Simulation summary

amorphous SiO₂ with 4.1 OH/nm², reaction [C2H3O2]* + Ta(NMe2)5 → NMe2* + [C2H3O2]Ta(NMe2)4 (Ta(NMe2)5 = pentakis(dimethylamido)tantalum) at a full inhibitor layer of acetic acid (bound by AcOH + OH* → C2H3O2* + H2O; 3.4 per nm²), 10 Pa gas pressure, 1.45 nm² cell; transition-state theory on r2SCAN+rVV10 (remark: not checked against measurements; from a constrained structure, not a true saddle; one patch of a glass that a learned potential made; the slab has a lower form; with estimated vibrations); log₁₀ of the net reaction rate per surface site (s⁻¹) at 150 °C, side reactions ignored -22.7; log₁₀ of the net reaction rate per surface site (s⁻¹) at 250 °C, side reactions ignored -19.3; log₁₀ of the net reaction rate per surface site (s⁻¹) at 350 °C, side reactions ignored -17.0